Computed values

Calculations on interstitial H near the interface of nitrided SiO2 on 4H-SiC(11-20) (distance to interface 1 = 5.5 Å, in a-SiO₂, CN(O) = 1 at q = +1, CN(Si) = 1 at q = -1) with HISS (remark: one site in one model; shallow levels aren't counted; its depth differs with its charge) yield a stable charge with the Fermi level at the VBM of 4H-SiC of 1 e and a stable charge with the Fermi level at the CBM of 4H-SiC of -1 e.